the (101) Ta4FeZn surface [P4/mcc, No. 124] (d_slab = 5.8 Å) was studied in HSE12 (remark: doubtful: it includes the strain energy of another functional's geometry), where its surface energy per unit area equals 2.8 J m⁻². the (100) PtZn3 surface [Pmmn, No. 59] (d_slab = 6.5 Å) was studied in DFT-PBEsol, where its surface energy per unit area equals 1.2 J m⁻². Within PET-OMAD-S (machine-learned potential), the (110) Ta2W3 surface [P4/mmm, No. 123] (d_slab = 9.0 Å) is found to have a surface energy per unit area of 3.2 J m⁻². Within EAM (force field), the (0001) PtNi2Cu3 surface [R-3m, No. 166] (d_slab = 12.5 Å) is found to have a surface energy per unit area of 2.0 J m⁻². Within DFT (LDA), the (100) VNi2Ga surface [I4/mmm, No. 139] (d_slab = 5.9 Å) (remark: doubtful: it includes the strain energy of another functional's geometry) is found to have a surface energy per unit area of 2.3 J m⁻². Within optB88-vdW, the (11-20) silver aluminum diselenide surface [P3m1, No. 156] (d_slab = 5.6 Å) (remark: doubtful: it includes the strain energy of another functional's geometry) is found to have a surface energy per unit area of 0.5 J m⁻². The (100) surface of Pb5Se2Te3 [I4/mmm] (6.7 Å film) was studied in DFT (LDA), where its surface energy per unit area equals 0.6 J m⁻². Within DFT-HSE06, the (100) HfNb3CN2 surface [Imm2, No. 44] (d_slab = 11.0 Å) (remark: doubtful: it includes the strain energy of another functional's geometry) is found to have a surface energy per unit area of 1.9 J m⁻².